Computed values

Crystal, Space group, Case, Theory, Remark, Result
FePt2Ni, P4mm, -, optPBE-vdW, -, electronic density of states near the Fermi level (within about 0.4 eV) 1.224 states/eV per atom; spin polarization near the Fermi level -30.34 %; maximum spin magnetic moment on a single atom 2.858 μ_B
ordered Ge₀.₂₅Si₀.₇₅, P-4m2, -, HSE, -, a 3.886 Å; lattice parameter c 10.98 Å; density 3.142 g/cc; avg. NN distance rNN 2.374 Å; smallest separation between two non-hydrogen atoms 2.362 Å
Al₅CoTi, P4/mmm, -, r²SCAN, -, atomic volume 15 Å^3/atom
RhPt2Pd8, C2/m, "(001) surface, 5.9 Å film", SOGGA, doubtful: it includes the strain energy of another functional's geometry, surface energy 2.4 J m-2
F₆OsRb₂, Fm-3m, -, HSE12, -, maximum spin magnetic moment on a single atom 1.689 μ_B
Bi₂Sb₄Se₄Te₅, Cm, "2D sheet, 1L", HISS, doubtful, conduction band minimum below the vacuum level 4.5 eV
AgTi₂, I4/mmm, "(100) facet, 7.3-Å-thick slab", DFT-LDA, -, electronic density of states near the Fermi level (within about 0.2 eV) 1.445 states/eV per atom
AlN (aluminum nitride), -, "sodium-for-aluminum substitution (Na_Al), site fraction 1/24", r2SCAN50, -, total magnetization of the cell 2 μ_B